Computed values

Q: What does r²SCAN give for BaAg2BS4 [I-42m]?
A: The ρλ along the worst axis is 31.8 ×10⁻¹⁶ Ω m².